DFT results

We ran LDA on a vanadium atom occupying a cobalt lattice site in cubic CoPt3 in #221 (1 of 8 replaced) (remark: doubtful: it includes the strain energy of another functional's geometry) and found that its ΔE_sub is -1.8 eV.
We ran PET-OMAD-S (machine-learned potential) on an indium atom occupying a gold lattice site (site 1 of 2) in triclinic AuCuSn2 in #2 (1 of 6 replaced) and found that its ΔE_sub is 0.9 eV.